{"compound": "rhombohedral Ge₁₃Si", "space_group": "R3m, No. 160", "system": "Ga dopant on a Ge site (site 12 of 13), 2.56% Ga", "method": "r²SCAN", "a-axis lattice constant [Å]": 4.002, "lattice parameter c [Å]": 68.43, "doped-site bond distance d_avg, averaged over the 4 nearest neighbours [Å]": 2.431, "atomic volume change ΔΩ/Ω_0 [%]": -0.041}
{"compound": "rhombohedral Ga₁₃C₂", "space_group": "R3̄m, No. 166", "method": "PET-MAD-S 1.6 (machine-learned potential)", "ΔE_f [eV atom⁻¹]": 0.14}
{"compound": "trigonal MoSSe", "space_group": "P3̄m1, No. 164", "system": "neutral antisite Se on the Mo sublattice, 24-atom cell", "method": "r2SCAN+D3(BJ)", "avg. 1NN radial relaxation around the defect (+ outward, − inward) [Å]": 0.086, "displacement d_max of the most displaced host atom [Å]": 0.194}
{"compound": "ZrS2", "space_group": "P21/c", "system": "(001) surface, 12.4 Å film", "method": "HSE06@PBE", "electron affinity χ [eV]": 3.90}
{"compound": "orthorhombic GeSe₂(010)", "space_group": "Fdd2, No. 43", "system": "16.1 Å film", "method": "PW91", "electron affinity χ [eV]": 4.74}
{"compound": "B2 FeRh(110)", "system": "8.4 Å film", "method": "LDA", "WF [eV]": 5.19}
{"compound": "monoclinic In₃Al₂GaP₃As₃(010)", "space_group": "Cm, No. 8", "system": "12.3 Å film", "method": "PBEsol", "electron affinity χ [eV]": 4.15}
{"compound": "NbW2MoSe8", "space_group": "Pmm2", "system": "Sb substituting for Se (next to 2 Nb and 1 W), 6.25% Sb", "method": "PBE+D3(BJ)", "remark": "doubtful: the average over energy may be far from the value at the Fermi level itself, and can even change the other way", "N(E) within ~0.4 eV of E_F [states/eV per atom]": 0.294}
{"compound": "Co3Sn2S2", "space_group": "R-3m", "system": "neutral Co vacancy, 28-atom cell", "method": "vdW-DF-cx", "remark": "doubtful: the moment doesn't fit the electron count, so bands are partly filled on this k-mesh", "calculated electronic gap between occupied and empty levels [eV]": 0.000}
{"compound": "α-LaC₂", "system": "neutral H interstitial defect, 24-atom cell, La-rich", "method": "MACE-MPA-0 (machine-learned potential)", "E_form [eV]": 0.05}
{"compound": "monoclinic LiAgNb₂N₃F₃", "space_group": "C2, No. 5", "method": "PBEsol", "volume [Å3/atom]": 12.9}
{"compound": "Pt2Al3", "space_group": "P-3m1", "system": "(0001) surface, 10.5 Å film", "method": "optB86b-vdW", "WF [eV]": 4.25}